{"formula": "LiMgPd2Sb2", "sg": "#115", "xc": "DFT-r2SCAN", "magnetization M [μ_B/atom]": 0.00}
{"formula": "BrLa3O4", "sg": "#166", "xc": "DFT-r2SCAN", "magnetization M [μ_B/atom]": 0.00}
{"formula": "CNaO2Ti2", "sg": "#164", "xc": "DFT-r2SCAN", "magnetization M [μ_B/atom]": 0.00}
{"formula": "AcCoN3", "sg": "C2/m", "xc": "DFT-r2SCAN", "magnetization M [μ_B/atom]": 0.00}
{"formula": "NbNBr2", "sg": "P21/m", "xc": "r2SCAN+rVV10", "magnetization M [μ_B/atom]": 0.00}
{"formula": "AuI4Sb", "sg": "#12", "xc": "DFT-r2SCAN", "magnetization M [μ_B/atom]": 0.00}
{"formula": "I2LiO4Sb3", "sg": "#1", "xc": "DFT-r2SCAN", "magnetization M [μ_B/atom]": 0.00}
{"formula": "Y2MgGa2", "sg": "P4/mbm", "xc": "rev-vdW-DF2", "magnetization M [μ_B/atom]": 0.00}
{"formula": "Al6Ga5", "sg": "#139", "xc": "DFT-r2SCAN", "magnetization M [μ_B/atom]": 0.00}
{"formula": "AlNbNi6", "sg": "#194", "xc": "DFT-r2SCAN", "magnetization M [μ_B/atom]": 0.00}
{"formula": "BaO3Po", "sg": "#74", "xc": "DFT-r2SCAN", "magnetization M [μ_B/atom]": 0.00}
{"formula": "AlDy2Si2", "sg": "#71", "xc": "DFT-r2SCAN", "remark": "4f moments left out", "magnetization M [μ_B/atom]": 0.00}
{"formula": "K2RhC2", "sg": "P-3m1", "xc": "r2SCAN+rVV10", "magnetization M [μ_B/atom]": 0.00}
{"formula": "TaNbS", "sg": "P4/nmm", "xc": "optB86b-vdW", "magnetization M [μ_B/atom]": 0.00}
{"formula": "RbSc4Se5", "sg": "#187", "xc": "r2SCAN+rVV10", "magnetization M [μ_B/atom]": 0.00}
{"formula": "RbS8W4", "sg": "#187", "xc": "r2SCAN+rVV10", "magnetization M [μ_B/atom]": 0.00}
{"formula": "CuGeSn2Sr", "sg": "#107", "xc": "DFT-r2SCAN", "magnetization M [μ_B/atom]": 0.00}
{"formula": "KLiBe2F6", "sg": "P21", "xc": "r2SCAN+rVV10", "magnetization M [μ_B/atom]": 0.00}
{"formula": "Li2O4UZn", "sg": "#8", "xc": "r2SCAN+U", "magnetization M [μ_B/atom]": 0.00}
{"formula": "F5Li5OV", "sg": "#12", "xc": "r2SCAN+U", "magnetization M [μ_B/atom]": 0.00}
{"formula": "NaAgSnO3", "sg": "C2/m", "xc": "DFT-r2SCAN", "magnetization M [μ_B/atom]": 0.00}
{"formula": "Ba2ISb", "sg": "#166", "xc": "r2SCAN+rVV10", "magnetization M [μ_B/atom]": 0.00}
{"formula": "MoNb2Te2", "sg": "#139", "xc": "vdW-DF-cx", "magnetization M [μ_B/atom]": 0.00}
{"formula": "NaPbPd", "sg": "#11", "xc": "DFT-PBEsol", "magnetization M [μ_B/atom]": 0.00}
{"formula": "AsLiTe2", "sg": "#9", "xc": "DFT-r2SCAN", "magnetization M [μ_B/atom]": 0.00}
{"formula": "Cd2NaPd", "sg": "#225", "xc": "DFT-r2SCAN", "magnetization M [μ_B/atom]": 0.00}
{"formula": "CsCo2As2", "sg": "I4/mmm", "xc": "DFT-r2SCAN", "magnetization M [μ_B/atom]": 0.00}
{"formula": "TlSe", "sg": "R-3m", "xc": "r2SCAN+rVV10", "magnetization M [μ_B/atom]": 0.00}
{"formula": "H6HfNaRe", "sg": "#216", "xc": "r2SCAN+rVV10", "magnetization M [μ_B/atom]": 0.00}
{"formula": "cubic Laves phase lanthanum dialuminide", "xc": "DFT-PBEsol", "magnetization M [μ_B/atom]": 0.00}
{"formula": "BaIn2Te4", "sg": "#97", "xc": "DFT-HSE06", "magnetization M [μ_B/atom]": 0.00}
{"formula": "Ge2K2O3", "sg": "#166", "xc": "r2SCAN+rVV10", "magnetization M [μ_B/atom]": 0.00}